Simulation summary

LAK on r²SCAN geometries gives an O atom (bonded to 2 In and 2 Ga; 2.59 Å from the defect) at an O vacancy (charge +2; the missing O was bonded to 1 In and 2 Ga; nearest metals Ga at 2.2 Å, Ga at 2.3 Å, In at 2.5 Å, Ga at 2.8 Å and Ga at 3.6 Å) in indium gallium oxide (amorphous, 1 In per 1 Ga) (remark: such values missed their lab check; a learned potential made the glass) a C_Q(¹⁷O) of -2.56 MHz.
rev-vdW-DF2 predicts that the reaction Mo(PF3)6(g) + 2 SiH2I2(g) → MoSi2(s) + 6 PF3(g) + 4 HI(g) (remark: this method missed its lab check, putting depositions too far uphill) has a Gibbs free energy change at 200 °C for gaseous reactants and products each at 1 bar of -1.73 eV, a Gibbs free energy change at 300 °C for gaseous reactants and products each at 1 bar of -2.78 eV and a Gibbs free energy change at 400 °C for gaseous reactants and products each at 1 bar of -3.81 eV.
transition-state theory on RPBE with PBEsol's prefactor gives a single In adatom at an A step (with a square microfacet) of Rh(111) (remark: the same calculation in r2SCAN+rVV10 missed its lab check on barriers; the prefactor is assumed, and may be tenfold off) a step-down rate per path via exchange with a step-edge atom at 25 °C of 0.017 s⁻¹, a step-down rate per path via exchange with a step-edge atom at 100 °C of 11 s⁻¹, a step-down rate per path via exchange with a step-edge atom at 250 °C of 16000 s⁻¹ and a step-down rate per path via exchange with a step-edge atom at 400 °C of 910000 s⁻¹.
RPBE gives NbAl₃ (No. 139) (D0₂₂, (110)[11̄0] shear, other stress components relaxed) (remark: not checked against measurements; in r2SCAN an instability sets in before the peak) a shear strain (engineering) at peak stress of 19.1 %.
RPBE//r²SCAN+rVV10 gives the reaction 1/2 H2(g) → H(surface) on initially bare 4H-SiC(11-20), after adsorbing 18.6 H per nm² (1.07 nm² cell) (remark: r2SCAN+rVV10 missed its lab check on metals; a rebuilt layer, which a real surface needn't reach) a mean energy of reaction for building up this coverage from zero of -0.85 eV and a ΔEr averaged over the coverage interval starting at 14.9 nm⁻² and ending at this coverage of 0.18 eV.
harmonic transition-state theory on r²SCAN+rVV10//rev-vdW-DF2 predicts that the reaction Al(acac)Cl2* → Al(acac)Cl* + Cl* on Al-terminated NiAl(100) (acac: acetylacetonate) (remark: the same calculation in rev-vdW-DF2 missed its lab check on barriers; an adsorbate has partly split) has a base-10 logarithm of the forward reaction rate constant in s⁻¹ at 200 °C of 11.5, a base-10 logarithm of the forward reaction rate constant in s⁻¹ at 300 °C of 11.7 and a base-10 logarithm of the forward reaction rate constant in s⁻¹ at 400 °C of 11.8.
r2SCAN gives an O atom (bonded to 2 In and 1 Ga; 4.00 Å from the defect) at an O vacancy (charge +2; the missing O was bonded to 2 In and 1 Ga; nearest metals In at 1.6 Å, Ga at 2.6 Å, In at 2.6 Å, Ga at 3.1 Å and Ga at 3.6 Å) in indium gallium oxide (amorphous, 1 In per 2 Ga) (remark: not checked against measurements; a learned potential made the glass; includes a lasting rearrangement of the glass; without the cell's charged background, about 0.2 eV higher per unit of positive charge; with the core hole its sign may differ) an initial-state O 1s core-level shift (CLS) from the mean O binding energy in the defect-free film of -0.03 eV and a change in the atom's initial-state O 1s binding energy on introducing the defect of 0.43 eV.
LAK with a full core hole on r²SCAN geometries predicts that an O atom (neighbours In at 2.14 Å (which has 5 O), In at 2.18 Å (6 O), In at 2.18 Å (6 O), In at 2.37 Å (6 O); 3.35 Å from the defect) at an O vacancy (charge +2; the missing O was bonded to 2 In and 1 Zn; nearest metals Zn at 2.1 Å, In at 2.5 Å, In at 2.5 Å, Zn at 2.6 Å and In at 3.4 Å) in indium zinc oxide (amorphous, 5 In per 1 Zn) (broadened by 1 eV, energy scale aligned to the experimental peak of ZnO) (remark: such values missed their lab check; a learned potential made the glass) has an O K-edge onset energy (σ = 0.25 Mb) of 531.42 eV, an intensity-weighted mean energy of the O K-edge absorption (528–548 eV) of 538.23 eV, an O K-edge XAS peak position (1st of 3 peaks) of 532.9 eV, an O K-edge NEXAFS peak energy (2nd peak out of 3) of 537.0 eV and a position of the 3rd of 3 oxygen K-edge X-ray absorption peaks of 546.1 eV.
DD-RSH-CAM predicts that Ir on Cd's site in zinc-blende CdS (F-43m) has a free-to-bound emission linewidth at 300 K (electron capture in charge state +1) of 0.42 eV.
r²SCAN+rVV10 gives the reaction AlCl3 → AlCl2* + Cl* (dissociative adsorption) on bare monoclinic HfO2(-111) (1.31 nm² cell) (remark: the saddle covers only a later part of the step; charges from the smooth valence density) a total Bader charge of the atoms that came from the gas, at the transition state of 0.16 e.
harmonic transition-state theory on RPBE//rev-vdW-DF2 gives CH₃CH₂OH* → CH₃CH₂O* + H* on Ir(111) precovered with 7.8 Cl/nm² (in-plane cell area 1.03 nm²) (remark: the layer rearranges into a higher form than its reference, and a lower one may exist; the search may have missed a lower arrangement of the layer) a log10 of the backward rate constant in site⁻¹ s⁻¹ at 300 °C and unit coverages of 9.5 and a log10 of the reactive sticking coefficient at 300 °C, neglecting site blocking by the layer of -20.4.
DD-r²SCAN predicts that v_P in zinc-blende GaP (M_tot = 0 μ_B at q = +3, M_tot = 1 μ_B at q = +2) (remark: one charge is never the lowest (negative U); such values missed their lab check) has a classical (Franck-Condon) emission energy for radiative electron capture at charge +3 of 1.76 eV and an E_opt (vertical), hole photoionization to the valence band from charge +3 of 0.60 eV.
r²SCAN+rVV10 on rev-vdW-DF2 geometries gives an ordered monolayer of the carboxylic acid C12H24O3 (R-COOH → RCOO* + ½ H2, R = 11-hydroxyundecyl) on bare RuAl(110) surface (1-molecule cell, 3.99 molecules/nm²) (remark: not checked against measurements; r2SCAN+rVV10's magnetism here may be an artefact) an energy change per molecule on reaction of the gas with the uncoated surface (negative if energy is released) of -2.30 eV and a work function of the bare surface of 4.81 eV.
PBE0-D3(BJ)/SMD//B3LYP-D4 gives the wet-etch step in which aqueous HF₂⁻ breaks the Si-H bond of the silicon model cluster Si(SiH₃)₃-H (1 extra explicit H2O, etchant concentration 1 mol/L, stepwise via adduct) (remark: this method missed its lab check; no saddle was found, so a constrained structure stands in for it; with so few waters the separated reactants lie too high, so the etchant seems too reactive) a free energy of the second transition state (Si–H bond breaking and hydrogen transfer) with respect to the isolated reactants at 25 °C of 97.9 kJ mol⁻¹.
r²SCAN + Kubo-Greenwood on PBEsol geometries gives sulfur atoms randomly occupying silicon lattice sites in TiSi₂ (No. 70) (18% of Si sites, equivalent to 11.9 per 100 total lattice sites, no thermal vibrations, isotropic average) a residual resistivity ρ0 of 93.3 μΩ·cm and a residual resistivity per unit defect concentration of 7.8 μΩ cm per % of sites.
r2SCAN gives an O atom (bonded to 4 Zn; 2.83 Å from the defect) at interstitial H (charge +1; as a hydroxyl; nearest metals Zn at 2.5 Å, In at 2.6 Å, Zn at 2.6 Å, Zn at 2.6 Å and In at 3.0 Å) in amorphous In-Zn oxide (In:Zn = 1:2) (remark: not checked against measurements; a learned potential made the glass; includes a lasting rearrangement of the glass; without the cell's charged background, about 0.2 eV higher per unit of positive charge; with the core hole its sign may differ) an initial-state O 1s core-level shift (CLS) from the mean O binding energy in the defect-free film of -0.22 eV and a change in the atom's initial-state O 1s binding energy on introducing the defect of -0.62 eV.
HSE06 on r²SCAN geometries gives an O atom (bonded to 2 In and 1 Ga; 3.23 Å from the defect) at interstitial H (charge +1; as a hydroxyl; nearest metals In at 2.5 Å, In at 2.5 Å, In at 2.8 Å, In at 3.0 Å and In at 3.1 Å) in amorphous In-Ga oxide (In:Ga = 2:1) (remark: such values missed their lab check; a learned potential made the glass) a C_Q(¹⁷O) of 3.97 MHz.
PBE0-D3(BJ)/SMD//B3LYP-D4 with no outer waters predicts that the aqueous conversion of [RuO2(C3H3O4)(OH)(H2O)] (trigonal bipyramidal, triplet, ligand bound by 1 carboxyl O, protonated at carboxyl O) to [RuO2(C3H3O4)(OH)(H2O)] (trigonal bipyramidal, singlet, ligand bound by 1 carboxyl O, protonated at carboxyl O) (ligand, in any protonation state: malonate) (remark: not checked against measurements) has a Gibbs energy change under standard-state conditions at 25 °C of 13.3 kJ mol⁻¹.
HSE06 gives the P_Si–P_Si center in beta-Si₃N₄ (μ_tot(q = +1) = 1 μB, μ_tot(q = 0) = 0 μB, q = +1 in a metastable atomic configuration) (remark: it has rearranged away from the named sites; one charge is never the lowest (negative U)) a trap level Et − Ev (+1/0) of 1.70 eV and a trap depth Ec − Et (+1/0) of 4.07 eV.
r²SCAN+rVV10 gives one H2O molecule in OSG (SiCOH) with two methyl groups per three Si atoms (modeled as Si₂₇C₁₈O₄₅H₅₄) (at one cell's bottleneck, in a ring of 12 Si and 12 O atoms, centred 2.22 Å from the nearest atom of the undisturbed glass, closest contact H to H 1.95 Å, at the transition state) (remark: the glass is a bond-switching model; a lower path may be missing) a guest harm. vib. freq. (highest, glass fixed) of 3880 cm^-1, an ω_harm of the guest (2nd highest mode, fixed host) of 3790 cm^-1, a 3rd highest guest harmonic frequency in the frozen-host approximation of 1560 cm^-1, an ω_harm of the guest (4th highest mode, fixed host) of 440 cm^-1, an ω_harm of the guest (5th highest mode, fixed host) of 400 cm^-1 and an ω_harm of the guest (6th highest mode, fixed host) of 280 cm^-1.
PBEsol on rescaled r²SCAN geometries gives an unsupported 1.16-nm-thick nanosheet with (111) faces, made of TiAl (No. 123) (slab of 5 atomic layers, T = 300 K, current in the [112̄] direction, Miller indices based on the 4-atom cell) (remark: not checked against measurements) a Sharvin conductance per width GSh/W at a Fermi-level offset of -0.2 eV of 8.06 G₀/nm, a Sharvin conductance per width GSh/W at a Fermi-level offset of -0.1 eV of 7.80 G₀/nm, a Sharvin conductance per width GSh/W at a Fermi-level offset of +0.1 eV of 7.19 G₀/nm and a Sharvin conductance per width GSh/W at a Fermi-level offset of +0.2 eV of 7.54 G₀/nm.
r2SCAN gives Ag at the Σ7 (321)[-111] symmetric tilt grain boundary in bcc Mo (1.08 solute atoms per nm²) (remark: this method missed its lab check) a strongest-binding-site segregation energy, relative to the most stable site in bulk Mo (negative if bound) of -0.82 eV.
rev-vdW-DF2 on r²SCAN+rVV10 geometries predicts that one NH3 molecule in non-crystalline GeO₂ (lowest-energy site in one cell, centered 2.49 Å from the nearest atom of the pristine glass, shortest contact H–O 1.98 Å) (remark: not checked against measurements; a learned potential made the glass) has a solution energy (relative to the free gas, negative if bound) of -1.10 eV.
optB88-vdW on rev-vdW-DF2 geometries gives an ordered monolayer of the carboxylic acid C9H18O2 (R-COOH → RCOO* + H*, R = octyl, H* on a surface anion) on bare ZnO(101̄0) in the wurtzite structure (1-molecule cell, 2.98 molecules/nm²) (remark: this kind of calculation missed its lab check; such changes were mostly too negative) a work function change upon coating (vacuum level shift, no band bending) of -0.78 eV.